| Crystal | Symmetry | Case | Method | Remark | Thermoelectric power (TEP) at 600 K with doping of 1e+18 per cubic centimetre [μV K⁻¹] | Thermoelectric power (TEP) at 600 K with doping of 1e+19 per cubic centimetre [μV K⁻¹] | Thermoelectric power (TEP) at 600 K with doping of 1e+20 per cubic centimetre [μV K⁻¹] |
|---|---|---|---|---|---|---|---|
| Ag2HgGeS4 | Pc, No. 7 | free carriers (electrons) | r2SCAN + SOC | The undoped crystal's own electrons and holes change the coefficient by 10 μV/K or more up to 10¹⁸ per cm³ at 900 K, and the second set's often at heavier doping and lower temperature too. Those values hang on the gap, and on giving electrons and holes the same relaxation time. r2SCAN usually makes a gap too narrow. HSE06 gives these bands a gap of 1.54 eV | -335 | -157 | -52 |